Calculated properties

Crystal, Symmetry, Case, Functional, Remark, Result
SrCa2NAs, P4/mmm, -, PBEsol, -, stiffness matrix element C33 137.3 GPa; stiffness matrix element C44 40.47 GPa; ν (Hill average) 0.176; longitudinal wave velocity of the polycrystalline aggregate 5.787 km s⁻¹; transverse wave speed cT in a polycrystalline solid 3.629 km s⁻¹; Debye temperature from elastic wave velocities 421.8 K
Sr2CN2F2, #164, -, LDA, doubtful: it includes the strain energy of another functional's geometry, ΔHf -2.35 eV/atom
Cu2HgSnSe2Te2, #42, -, PBEsol, -, B0 56 GPa
SrBeSbH, #156, -3% strain applied along the [0001] axis, PET-MAD-S 1.6 (machine-learned potential), -, mean atomic volume 18.8 Å³ per atom